formula, space group, case, theory, result
Ti2Mo8Ge3Si3, P1, "neutral Ti-on-Ge antisite (next to 2 Ge and 8 Mo), 32-atom cell, from the pure elements", r²SCAN, E_form 0.71 eV
Ga3S4, "I4_1/amd, tetragonal", "Cd replacing Ga (4-fold site), sublattice concentration 1/12", r²SCAN, unit-cell parameter a 7.236 angstrom; unit-cell edge length c 10.34 angstrom; ⟨d⟩ from the doped site to its 4 NNs 2.484 angstrom; change in average atomic volume 1.496 %